First-principles data

At the optB88-vdW//rev-vdW-DF2 level, splitting of chemisorbed SiH3 into adsorbed SiH2 and a hydrogen adatom on Si-terminated Mo5Si3(110) (remark: not checked against measurements) shows a ΔEr (each adsorbed species calculated separately) of 0.00 eV. At the RPBE//r²SCAN+rVV10 level, the reaction Cl* + H* → HCl(g) (recombinative desorption) at an adatom and the nearest rest atom (N-H and Ga-Cl) on otherwise H-covered GaN(0001)-2×2 with N adatoms (1.05 nm² cell) (remark: not checked against measurements) shows a reaction energy to the separated products of 3.74 eV. According to r2SCAN, interstitial Na in HfZrO4 (space group Cmmm) (remark: this charge state isn't settled) has a net atomic charge of Na from Bader analysis, defect charge state -1 of 0.82 e. At the HSE06 level, a Si dangling bond (backed by two Si and one Ge, a centre of the Pb family) near the interface of SiO2 on Si0.75Ge0.25(001) strained to Si (0.9 Å into the Si0.75Ge0.25 from interface 1) (remark: one site in one model; this method failed its lab check on Si and SiC) shows an effective correlation energy U_eff at charge state 0 of 0.77 eV. At the ωB97M-V/SMD//B3LYP-D4 level, the second transition state in the aqueous cleavage of the Si-O bond of SiF3-OSiH3 (a cluster model of SiO2) by water (helped by H3PO4) (3 further explicit waters, etchant at 1 mol/L, associative path; at this point: H transfer) shows a bond order (Wiberg) of the Si–O linkage to the departing fragment of 0.66, an intrinsic atomic orbital (IAO) charge on the Si center of 2.02 e and an IAO charge on the leaving O of -1.00 e. According to HSE06+D3(BJ)//r²SCAN+rVV10, Au_2 on clean MgO(100) (lowest total energy among the structures sampled, no cluster-surface reaction) (remark: the same calculation in r2SCAN+rVV10 missed its lab check) has an Eb = [n E_adatom/slab − E_cluster/slab − (n − 1) E_slab]/n of 0.89 eV, an E_detach (one atom to an isolated adatom) of 1.78 eV and a mean adsorption energy per atom relative to free atoms (positive = exothermic) of 2.05 eV. At the ωB97M-V//ωB97X-D3(BJ) level, the gas-phase protolysis Ni(CH2CHCH2)Cp + HI → NiCpI + CH3CHCH2 (remark: this method missed its lab check on activation energies) shows a H(TS) − H(separated reactants) at 298 K on the triplet (S = 1) surface of 62.5 kJ/mol. At the HSE06 ΔSCF on r²SCAN geometries level, a Ga atom (with a share of the trapped electrons; neighbours O at 1.92, 1.93 and 1.99 Å; nearest metal In at 2.96 Å; 1.58 Å from the defect) at an O vacancy (charge 0; the missing O was bonded to 2 In and 1 Ga; nearest metals Ga at 1.6 Å, In at 1.9 Å, In at 2.6 Å, In at 3.5 Å and In at 3.7 Å) in amorphous In-Ga-Zn-O (In:Ga:Zn = 3:1:1) (remark: not checked against measurements; a learned potential made the glass; it may ionize in a larger cell) shows a Ga 2p core-level binding energy shift relative to the Ga average in the defect-free film of -0.47 eV.